First-principles data

Mo₂C(111) [Pbcn] deposited on Ba₂ZrS₄(001) [I4/mmm] by r2SCAN+rVV10 (remark: this method failed a lab check: work of separation) -> W_sep 1.47 J m-2
Zr(0001) [P6₃/mmc] deposited on Ca₃SnO(110) [Pm3̄m] by r2SCAN+rVV10 (remark: this method failed a lab check: work of separation) -> W_sep 1.27 J m-2
LiO(101̄0) [P6₃/mmc] deposited on SnS₂(0001) [P3̄m1] by r2SCAN+rVV10 -> W_sep 0.282 J m-2, minimum atom–atom distance between film and substrate 2.40 Å, interfacial dipole shift -1.66 eV
YSi₂(001) [I4₁/amd] deposited on TiC(100) [Fm3̄m] by r2SCAN+rVV10 -> W_sep 2.23 J m-2, minimum atom–atom distance between film and substrate 1.81 Å, ΔΦ (film relative to the substrate) -0.0778 eV
RbErO₂(0001) [R3̄m] deposited on HfSiO₄(100) [I4₁/amd] by r2SCAN+rVV10 -> W_sep 0.321 J m-2, minimum atom–atom distance between film and substrate 3.13 Å, interfacial dipole shift -1.34 eV
Ru₇B₃(0001) [P6₃mc] deposited on Ir₄Si₅(100) [P2₁/m] by r2SCAN+rVV10 -> W_sep 4.23 J m-2, minimum atom–atom distance between film and substrate 2.30 Å, ΔΦ (film relative to the substrate) 0.0464 eV
SrTl(110) [Pm3̄m] deposited on NaErS₂(101̄4) [R3̄m] by r2SCAN+rVV10 (remark: this method failed a lab check: work of separation) -> W_sep 0.698 J m-2
MoO₃(100) [Pnma] deposited on BiCuS₂(001) [Pnma] by r2SCAN+rVV10 -> W_sep 0.264 J m-2, minimum atom–atom distance between film and substrate 2.95 Å, interfacial dipole shift 1.21 eV